Calculated properties

r2SCAN gives the (10$\bar{1}$0) surface plane of Eu$_3$Ge$_5$ [P$\bar{6}$2m, no. 189] (remark: on the EuGe side of (10−10), N next to Eu, H to Ge) a r2SCAN dissociative adsorption energy of NH$_3$ (adjacent fragments) of -0.78 eV. r2SCAN predicts that the (111) surface plane of Pb$_3$Th [Pm$\bar{3}$m, no. 221] (remark: on (111), next to Th) has a r2SCAN dissociative adsorption energy of NH$_3$ (adjacent fragments) of -0.38 eV. r2SCAN gives the (001) surface plane of Ba$_2$GeIn$_7$ [P$\bar{4}$m2, no. 115] (remark: on the first side of (001), N next to Ba, H to In) a r2SCAN dissociative adsorption energy of NH$_3$ (adjacent fragments) of -0.14 eV. r2SCAN gives the (10$\bar{1}$4) surface plane of CNTi$_2$ [R$\bar{3}$m, no. 166] (remark: on (10−14), N next to Ti, H to C) a r2SCAN dissociative adsorption energy of NH$_3$ (adjacent fragments) of 0.06 eV. r2SCAN gives the (01-12) surface of Al2Ti5N3 [R-3m] (remark: on (01−12), N next to Ti, H to Al and Ti) a r2SCAN dissociative adsorption energy of NH$_3$ (adjacent fragments) of -2.15 eV. r2SCAN predicts that the (100) surface plane of C$_3$NTa$_4$ [Pm$\bar{3}$m, no. 221] (remark: on the TaC side of (100), N next to Ta, H to C) has a r2SCAN dissociative adsorption energy of NH$_3$ (adjacent fragments) of -0.29 eV. r2SCAN gives the (110) surface of BaCu3Ga2 [Cmcm] (remark: on the Cu side of (110), N next to Ba and Cu, H to Cu) a r2SCAN dissociative adsorption energy of NH$_3$ (adjacent fragments) of -1.19 eV. r2SCAN predicts that the (001) surface plane of AlInZr [I4$_1$/amd, no. 141] (remark: on (001), next to In and Zr) has a r2SCAN dissociative adsorption energy of NH$_3$ (adjacent fragments) of -0.13 eV. r2SCAN gives the (100) surface of rock-salt ZrN [Fm-3m] (remark: on (100), N next to Zr, H to N) a r2SCAN dissociative adsorption energy of NH$_3$ (adjacent fragments) of -0.15 eV. r2SCAN gives the (121) surface of Pr3Ag4Sn4 [Immm] (remark: on (121), N next to Ag and Pr, H to Pr and Sn) a r2SCAN dissociative adsorption energy of NH$_3$ (adjacent fragments) of -0.35 eV. r2SCAN predicts that the (110) surface plane of AlFeGa$_4$ [I4/mcm, no. 140] (remark: on the first side of (110), N next to Al and Fe, H to Fe) has a r2SCAN dissociative adsorption energy of NH$_3$ (adjacent fragments) of -0.79 eV. r2SCAN predicts that the (10-10) surface of Y2InS [P63/mmc] (remark: on (10−10), next to Y) has a r2SCAN dissociative adsorption energy of NH$_3$ (adjacent fragments) of -2.14 eV.